First-principles data

According to DFT-r2SCAN, MoPd2Au2 (space group P-3m1) has an interband ε2 (3 eV) of 16 and an interband ε2 (5 eV) of 6.5.
At the DFT-r2SCAN level, Ca₂Pt₆AsP (space group Pmmn, No. 59) shows an interband ε2 (0.5 eV) of 69, an interband ε2 (0.75 eV) of 56, an interband ε2 (1 eV) of 33, an interband ε2 (1.25 eV) of 24, an interband ε2 (1.5 eV) of 19 and an interband ε2 (2 eV) of 15.
At the DFT-r2SCAN level, TaRu2Rh (space group P4/mmm) shows an interband ε2 (3 eV) of 32 and an interband ε2 (5 eV) of 13.
At the DFT-r2SCAN level, Y₃Mg₃PtCuZn (space group P-6, No. 174) shows an interband ε2 (3 eV) of 7.7 and an interband ε2 (5 eV) of 6.2.